compound & case & functional & remark & contact hyperfine parameter for O-17 [MHz] & principal ¹⁷O hyperfine coupling constant of smallest magnitude [MHz] & principal ¹⁷O HFCC (middle in magnitude) [MHz] & ¹⁷O hyperfine principal value (largest in magnitude) [MHz] \\
\hline
amorphous InGaZnO4 & O atom (neighbours Zn at 1.95 Å (which has 4 O), Zn at 2.04 Å (4 O), In at 2.13 Å (5 O), In at 2.38 Å (6 O); 2.61 Å from the defect) at interstitial H (charge 0; as H on metal; nearest metals Zn at 1.7 Å, In at 1.9 Å, Ga at 2.8 Å, Zn at 2.8 Å and In at 2.9 Å) & HSE06 on r2SCAN geometries & a learned potential made the glass; the structure isn't a minimum in HSE06; this form is never the stable one in HSE06 & -10.9 & 1.3 & 1.4 & -35.4 \\